With r2SCAN, we obtain for orthorhombic Co<sub>3</sub>Fe<sub>3</sub>Ni<sub>2</sub> [Immm, #71] an elastic constant (C44) of 39.3 GPa, an elastic constant (C55) of 155 GPa and an elastic constant (C66) of 169 GPa.

Calculations on orthorhombic Ba<sub>2</sub>MnSe<sub>3</sub> [Cmcm, #63] with r2SCAN+rVV10 (remark: elastically unstable) yield an elastic constant (C11) of 72.0 GPa, an elastic constant (C12) of 26.2 GPa, an elastic constant (C13) of 12.0 GPa, an elastic constant (C22) of 38.4 GPa, an elastic constant (C23) of 15.4 GPa and an elastic constant (C33) of 43.6 GPa.

Calculations on monoclinic ClCuSe<sub>2</sub> [P2<sub>1</sub>/c, #14] with r2SCAN+rVV10 yield an elastic constant (C11) of 65.5 GPa, an elastic constant (C12) of 20.8 GPa, an elastic constant (C13) of 14.5 GPa, an elastic constant (C22) of 33.5 GPa, an elastic constant (C23) of 13.6 GPa and an elastic constant (C33) of 26.8 GPa.

Calculations on wurtz-kesterite Ag<sub>2</sub>FeS<sub>4</sub>Si with r2SCAN yield an elastic constant (C11) of 112 GPa, an elastic constant (C12) of 50.9 GPa, an elastic constant (C13) of 50.7 GPa, an elastic constant (C22) of 87.2 GPa, an elastic constant (C23) of 52.7 GPa and an elastic constant (C33) of 88.0 GPa.

With r2SCAN, we obtain for trigonal CSbTiZr [P-3m1, #164] an elastic constant (C11) of 174 GPa, an elastic constant (C12) of 126 GPa, an elastic constant (C13) of 113 GPa, an elastic constant (C33) of 227 GPa, an elastic constant (C44) of 102 GPa and an elastic constant (C14) of -7.9 GPa.

With r2SCAN+rVV10, we obtain for orthorhombic Cs<sub>2</sub>MnSe<sub>2</sub> [Ibam, #72] an elastic constant (C44) of 0.3 GPa, an elastic constant (C55) of 11.4 GPa and an elastic constant (C66) of 2.4 GPa.

Calculations on monoclinic Au<sub>4</sub>Mn<sub>2</sub>Pd<sub>3</sub> [C2/m, #12] with r2SCAN yield an elastic constant (C46) of 2.6 GPa.

Calculations on monoclinic CaNSr [P2<sub>1</sub>/m, #11] with r2SCAN+rVV10 yield an elastic constant (C44) of 1.0 GPa, an elastic constant (C55) of 2.7 GPa, an elastic constant (C66) of 31.0 GPa, an elastic constant (C15) of 0.2 GPa, an elastic constant (C25) of -1.2 GPa and an elastic constant (C35) of 1.6 GPa.

Calculations on CaY5S6 [C2/m] with r2SCAN yield an elastic constant (C46) of 31.4 GPa.

With r2SCAN, we obtain for monoclinic AgO<sub>8</sub>PdS<sub>2</sub> [C2/m, #12] an elastic constant (C44) of 26.6 GPa, an elastic constant (C55) of 14.6 GPa, an elastic constant (C66) of 19.8 GPa, an elastic constant (C15) of -12.4 GPa, an elastic constant (C25) of -14.4 GPa and an elastic constant (C35) of -12.6 GPa.

With r2SCAN+U, we obtain for triclinic AgO<sub>14</sub>P<sub>4</sub>V<sub>2</sub> [P-1, #2] an elastic constant (C44) of 63.6 GPa, an elastic constant (C55) of 59.5 GPa, an elastic constant (C66) of 35.3 GPa, an elastic constant (C14) of 15.0 GPa, an elastic constant (C15) of 20.4 GPa and an elastic constant (C16) of -8.2 GPa.

With r2SCAN+U, we obtain for tetragonal NbO<sub>4</sub>Ti [I4<sub>1</sub>md, #109] an elastic constant (C11) of 447 GPa, an elastic constant (C12) of 38.9 GPa, an elastic constant (C13) of 144 GPa, an elastic constant (C33) of 307 GPa, an elastic constant (C44) of 91.7 GPa and an elastic constant (C66) of 43.4 GPa.

With r2SCAN, we obtain for cubic Ir<sub>2</sub>Yb [Fd-3m, #227] an elastic constant (C11) of 292 GPa, an elastic constant (C12) of 162 GPa and an elastic constant (C44) of 99.0 GPa.

Calculations on cubic InLi<sub>2</sub>Pd [F-43m, #216] with r2SCAN yield an elastic constant (C11) of 76.5 GPa, an elastic constant (C12) of 60.5 GPa and an elastic constant (C44) of 41.2 GPa.

Calculations on tetragonal Sb<sub>4</sub>V<sub>5</sub> [I4/m, #87] with r2SCAN yield an elastic constant (C11) of 101 GPa, an elastic constant (C12) of 56.1 GPa, an elastic constant (C13) of 36.3 GPa, an elastic constant (C33) of 112 GPa, an elastic constant (C44) of 46.3 GPa and an elastic constant (C66) of 48.0 GPa.

With r2SCAN, we obtain for tetragonal Co<sub>2</sub>CuPt<sub>3</sub> [P4/mmm, #123] an elastic constant (C11) of 427 GPa, an elastic constant (C12) of 101 GPa, an elastic constant (C13) of 174 GPa, an elastic constant (C33) of 294 GPa, an elastic constant (C44) of 111 GPa and an elastic constant (C66) of 53.1 GPa.

With r2SCAN+rVV10, we obtain for rhombohedral As<sub>4</sub>CdIn<sub>4</sub>S [R3m, #160] an elastic constant (C11) of 102 GPa, an elastic constant (C12) of 42.3 GPa, an elastic constant (C13) of 35.8 GPa, an elastic constant (C33) of 107 GPa, an elastic constant (C44) of 22.1 GPa and an elastic constant (C14) of -9.1 GPa.

Calculations on tetragonal Ga<sub>2</sub>S<sub>2</sub>Te [I4<sub>1</sub>md, #109] with r2SCAN+rVV10 yield an elastic constant (C11) of 69.5 GPa, an elastic constant (C12) of 14.3 GPa, an elastic constant (C13) of 16.4 GPa, an elastic constant (C33) of 61.1 GPa, an elastic constant (C44) of 25.5 GPa and an elastic constant (C66) of 18.3 GPa.

Calculations on orthorhombic Cu<sub>2</sub>GaPdSr [Imm2, #44] with r2SCAN yield an elastic constant (C44) of 20.2 GPa, an elastic constant (C55) of 16.0 GPa and an elastic constant (C66) of 10.3 GPa.

With r2SCAN, we obtain for hexagonal Dy<sub>2</sub>O<sub>3</sub> an elastic constant (C11) of 273 GPa, an elastic constant (C12) of 156 GPa, an elastic constant (C13) of 106 GPa, an elastic constant (C33) of 188 GPa, an elastic constant (C44) of 90.3 GPa and an elastic constant (C14) of 52.7 GPa.

With r2SCAN+U, we obtain for triclinic La<sub>5</sub>Mo<sub>4</sub>O<sub>16</sub> [P1, #1] an elastic constant (C44) of 56.3 GPa, an elastic constant (C55) of 63.6 GPa, an elastic constant (C66) of 78.7 GPa, an elastic constant (C14) of 1.9 GPa, an elastic constant (C15) of 13.5 GPa and an elastic constant (C16) of -5.9 GPa.

With r2SCAN+rVV10, we obtain for triclinic C<sub>11</sub>H<sub>10</sub>N<sub>2</sub>O<sub>2</sub>S<sub>2</sub> [P-1, #2] an elastic constant (C24) of 3.9 GPa, an elastic constant (C25) of 0.1 GPa, an elastic constant (C26) of 5.8 GPa, an elastic constant (C34) of -2.6 GPa, an elastic constant (C35) of -5.3 GPa and an elastic constant (C36) of 2.7 GPa.

With r2SCAN, we obtain for tetragonal MnSb<sub>2</sub>Ti<sub>5</sub> [I4/mcm, #140] an elastic constant (C11) of 215 GPa, an elastic constant (C12) of 78.9 GPa, an elastic constant (C13) of 59.6 GPa, an elastic constant (C33) of 192 GPa, an elastic constant (C44) of 47.7 GPa and an elastic constant (C66) of 91.1 GPa.

With r2SCAN, we obtain for monoclinic CrFe<sub>3</sub>P<sub>4</sub> [Pm, #6] an elastic constant (C46) of 11.4 GPa.

With r2SCAN, we obtain for monoclinic AlNaO<sub>7</sub>P<sub>2</sub> [P2<sub>1</sub>/c, #14] an elastic constant (C44) of 79.8 GPa, an elastic constant (C55) of 54.8 GPa, an elastic constant (C66) of 68.6 GPa, an elastic constant (C15) of -7.8 GPa, an elastic constant (C25) of -10.2 GPa and an elastic constant (C35) of 9.4 GPa.

Calculations on rhombohedral AsAu<sub>2</sub>Sn [R-3m, #166] with r2SCAN yield an elastic constant (C11) of 122 GPa, an elastic constant (C12) of 72.0 GPa, an elastic constant (C13) of 90.2 GPa, an elastic constant (C33) of 109 GPa, an elastic constant (C44) of 42.4 GPa and an elastic constant (C14) of 24.4 GPa.

With r2SCAN, we obtain for PrSbO4 [P21/c] an elastic constant (C11) of 209 GPa, an elastic constant (C12) of 97.6 GPa, an elastic constant (C13) of 88.0 GPa, an elastic constant (C22) of 298 GPa, an elastic constant (C23) of 127 GPa and an elastic constant (C33) of 291 GPa.

With r2SCAN, we obtain for hexagonal AsBTa<sub>2</sub> [P6<sub>3</sub>/mmc, #194] an elastic constant (C11) of 358 GPa, an elastic constant (C12) of 115 GPa, an elastic constant (C13) of 150 GPa, an elastic constant (C33) of 403 GPa and an elastic constant (C44) of 206 GPa.

Calculations on Rh2Ga9 [Pc] with r2SCAN yield an elastic constant (C44) of 60.2 GPa, an elastic constant (C55) of 38.2 GPa, an elastic constant (C66) of 56.7 GPa, an elastic constant (C15) of -13.4 GPa, an elastic constant (C25) of 1.6 GPa and an elastic constant (C35) of -11.2 GPa.

With r2SCAN, we obtain for triclinic B<sub>8</sub>Bi<sub>2</sub>O<sub>15</sub> [P-1, #2] an elastic constant (C44) of 25.3 GPa, an elastic constant (C55) of 9.0 GPa, an elastic constant (C66) of 45.0 GPa, an elastic constant (C14) of -3.7 GPa, an elastic constant (C15) of -4.0 GPa and an elastic constant (C16) of 22.3 GPa.

With r2SCAN, we obtain for trigonal F<sub>6</sub>PdTl<sub>2</sub> [P-3m1, #164] an elastic constant (C11) of 56.0 GPa, an elastic constant (C12) of 30.0 GPa, an elastic constant (C13) of 22.2 GPa, an elastic constant (C33) of 40.0 GPa, an elastic constant (C44) of 11.3 GPa and an elastic constant (C14) of -2.8 GPa.

Calculations on orthorhombic YbZn<sub>2</sub> [Imma, #74] with r2SCAN yield an elastic constant (C11) of 131 GPa, an elastic constant (C12) of 22.6 GPa, an elastic constant (C13) of 45.4 GPa, an elastic constant (C22) of 103 GPa, an elastic constant (C23) of 41.2 GPa and an elastic constant (C33) of 89.7 GPa.